| formula | symmetry | method | result |
|---|---|---|---|
| TaMn2 | P63/mmc | optB88-vdW | spin moment of Ta 0.02 μB; spin moment of Mn 0.91 μB |
| C15 TaV2 | - | optB88-vdW | spin moment of Ta 0.00 μB; spin moment of V 0.00 μB |
| hexagonal TaFe2 | P63/mmc, #194 | PBE+D3 | spin moment of Ta 0.08 μB; spin moment of Fe 1.13 μB |
| monoclinic TaCl3 | C2/m, #12 | r²SCAN0 | spin moment of Ta 0.00 μB |